{"compound": "ordered Cd₀.₅Zn₀.₅S₀.₂₅Te₀.₇₅", "space_group": "No. 6", "system": "neutral Te-on-Cd antisite defect (TeCd) (next to 1 S and 3 Te), 32-atom cell, from the pure elements", "method": "DFT (PBEsol)", "energy of formation [eV]": 2.6}
{"compound": "Sc4STe5", "space_group": "C2/m", "system": "(100) surface, 8.4 Å film", "method": "MS-B86bl", "remark": "doubtful: it includes the strain energy of another functional's geometry", "surface energy γ [J/m^2]": 0.2}
{"compound": "Nb2Mo2S5Se3", "space_group": "P1", "system": "Sb substituting for Se (site 1 of 3), 1 in 6", "method": "r2SCAN meta-GGA", "remark": "doubtful: it includes the strain energy of another functional's geometry", "substitutional energy [eV]": 1.9}
{"compound": "SbSe₂", "system": "Sn atom occupying a Sb lattice site (SnSb) in a sheet, 1 in 12", "method": "r2SCAN meta-GGA", "unit cell dimension a [Å]": 3.862, "thickness between the outermost atoms [Å]": 3.314, "average distance from the dopant site to its 6 nearest neighbors [Å]": 2.712, "per-atom area change ΔA/A0 [%]": 0.028}
{"compound": "V₃C₂Si", "space_group": "No. 194", "system": "neutral vanadium vacancy (Vac(V)) (6-fold site), 48-atom cell, from the pure elements", "method": "PET-MAD-S 1.6 (machine-learned potential)", "energy of formation [eV]": 4.4}
{"compound": "intermetallic ScTi₂Ir₉", "space_group": "No. 123", "system": "Ag atom occupying an Ir lattice site (AgIr) (site 1 of 4), 11.1% Ag", "method": "WC", "density of states within about 0.4 eV of the Fermi energy [states/eV per atom]": 0.788}
{"compound": "(101) intermetallic Zr₅Mo surface", "space_group": "No. 123", "system": "9.5 Å film", "method": "SOGGA", "remark": "doubtful: it includes the strain energy of another functional's geometry", "surface energy γ [J/m^2]": 2.1}
{"compound": "intermetallic SrRh₂Bi₂", "space_group": "No. 11", "method": "HSE06 hybrid DFT", "calculated bandgap [eV]": 0.0}
{"compound": "La4Te3S", "space_group": "R-3m", "system": "(11-20) surface, 10.9 Å film", "method": "DFT (PBEsol)", "workfunction [eV]": 2.8}
{"compound": "BaAu₃Ge (barium gold germanide)", "space_group": "No. 107", "method": "HSE06 hybrid DFT", "calculated bandgap [eV]": 0.0}
{"compound": "LiLa₂FeO₆ (lithium lanthanum iron oxide)", "space_group": "No. 148", "system": "Br atom occupying a Li lattice site (BrLi), 1 in 4", "method": "r2SCAN meta-GGA", "remark": "not the ground state", "total spin moment ms of the cell [μB]": 14, "largest single-site spin moment (m_max) [μB]": 3.149}
{"compound": "Pd₇SnP₂ (palladium tin phosphide)", "space_group": "No. 69", "method": "optPBE-vdW", "density of states within about 0.4 eV of the Fermi energy [states/eV per atom]": 0.462}
{"compound": "NbCoAl5", "space_group": "P4/mmm", "system": "neutral Co vacancy, 28-atom cell, from the pure elements", "method": "MACE-MPA-0 (machine-learned potential)", "energy of formation [eV]": 2.0}
{"compound": "intermetallic Au₂Cu", "space_group": "No. 139", "system": "Ag atom occupying an Au lattice site (AgAu), 1 in 18", "method": "HSEsol", "density of states within about 0.4 eV of the Fermi energy [states/eV per atom]": 0.230}
{"compound": "CoSnF₆ (cobalt tin fluoride)", "space_group": "No. 148", "method": "PBEsol+DMFT", "maximum long-time d-shell magnetic moment in the paramagnetic phase [μB]": 2.918, "largest instantaneous d-shell magnetic moment [μB]": 2.933}
{"compound": "ordered Ge₀.₈₁₂₅Si₀.₁₈₇₅", "space_group": "No. 160", "system": "Bi atom occupying a Ge lattice site (BiGe) (site 9 of 13), 1 in 39", "method": "DFT-LDA", "remark": "doubtful: it includes the strain energy of another functional's geometry", "substitutional energy [eV]": 1.4}